At the r²SCAN level, RhPtGe2 (P21/m) shows a calculated Eg of 0.00 eV. According to r²SCAN, the triclinic SrLa₃Cr₂Ru₂O₁₂ (11̄2) surface (P1) has a γ_surf of 1.44 J/m². According to r²SCAN+D4, monoclinic Y₄As₂S₃ (P2/m) has a G-modulus of 21 GPa and an elastic modulus of 53 GPa. At the r²SCAN level, the rhombohedral Al₄RhF₁₅ (112̄0) surface (R3̄) shows an ionization potential of 8.67 eV. At the r²SCAN level, tetragonal Ca₅Mg₄Ge₄ (I4/m) shows a G-modulus of 33 GPa and an elastic modulus of 80 GPa. According to r²SCAN+rVV10, Cs8PdI6 (I4/mmm) has a net magnetization of 0.00 μB per atom. According to r²SCAN, Sr4Ru7Sb8 (C2/m) has a cell volume per atom of 23.6 A^3/atom. According to r²SCAN, hexagonal Li₂B₆C₁₅N₃ (P6̄2m) has an incompressibility of 128 GPa. At the r²SCAN+rVV10, against HSE06's band edges level, a substitutional Ge impurity at the As site (Ge_As) in orthorhombic As₃S₄Cl (Pmn2₁) shows a donor depth below Ec of 1.88 eV, an acceptor transition level relative to the valence band maximum of 1.51 eV and an energy separation between the deepest defect level and the nearest band edge of 1.51 eV. According to band alignment (HSE06, as a correction to r²SCAN+rVV10), the hexagonal SiC (101̄0) surface (P6₃mc) (against: water) has a band-edge margin for hydrogen production at pH 7 with the HSE06 hybrid functional of 1.13 eV, an OER driving force of photogenerated holes at pH 7 from HSE06 of 0.93 eV and a limiting overpotential available for splitting neutral water on the most stable crystal face at the HSE06 level of 0.93 eV. According to r²SCAN+D4, triclinic Ag₈C₃₁N₂₄S (P1) has a cell volume per atom of 15.2 A^3/atom. According to r²SCAN, the monoclinic BiMg₁₆Sb₇N₂₄ (101̄) surface (Pm) has a γ_surf of 1.50 J/m².